Ba10InGa (I4/mmm) by DFT-LDA => average DOS within approximately ±0.4 eV of the Fermi level 1.457 states/eV per atom
GaZnZr₂Sc₄C₂ (I4/mmm, #139) by HSE03 => average DOS within approximately ±0.4 eV of the Fermi level 0.294 states/eV per atom, shear modulus (VRH average) 98.43 GPa, E_VRH 231.0 GPa, highest zone-center phonon frequency of the computed cell 577.6 cm⁻¹, νH 0.173, longitudinal wave speed cL in a polycrystal 7.186 km/s
GaCo (R3̄m, #166) by DFT-LDA => average DOS within approximately ±0.4 eV of the Fermi level 0.627 states/eV per atom
WAlS3O (P-1) by DFT-LDA => average DOS within approximately ±0.4 eV of the Fermi level 0.346 states/eV per atom